compound & symmetry & case & method & remark & result \\
\hline
NbRu2Al & No. 225 & - & MS1 & - & N(E) within ~0.2 eV of EF 0.040 states/eV per atom \\
Zr5Mn4Ru & No. 123 & - & DFT-LDA & doubtful & N(E) within ~0.2 eV of EF 1.131 states/eV per atom; spin polarisation in the vicinity of the Fermi level -32.70 % \\
Al5Ga3P4As4 & P1 & - & hybrid DFT (HSE06) & - & V/N 17.4 A^3/atom \\
Zn3HgSe4 & No. 25 & - & SevenNet-l3i5 (machine-learned potential) & - & polycrystalline shear modulus in the Voigt-Reuss-Hill approximation 18.63 GPa; Young's modulus (Voigt–Reuss–Hill average) 49.91 GPa; Voigt-Reuss-Hill Poisson ratio ν_VRH 0.339; longitudinal sound speed in the polycrystalline material 3.621 km/s; polycrystalline shear wave velocity 1.786 km/s; θD from the mean sound velocity 203.3 K \\
Ga8TeSe4S3 & No. 156 & -2.4% biaxial strain parallel to (0001) & HSE06+D3 & - & calculated band-gap energy 0.79 eV \\
Cs2PdS2 & Cmc21 & - & DFT (r2SCAN) & - & formation energy from the elements -1.04 eV atom⁻¹ \\
LaMnSb2 & No. 129 & - & DFT-LDA & - & N(E) within ~0.2 eV of EF 1.014 states/eV per atom; largest on-site spin moment 3.144 Bohr magnetons \\
Cd3Mg3S2Te4 & No. 156 & - & DFT (r2SCAN) & - & second-order elastic constant C33 72.39 GPa; second-order elastic constant C44 12.31 GPa; Voigt-Reuss-Hill Poisson ratio ν_VRH 0.350; longitudinal sound speed in the polycrystalline material 3.766 km/s; polycrystalline shear wave velocity 1.808 km/s; θD from the mean sound velocity 193.2 K \\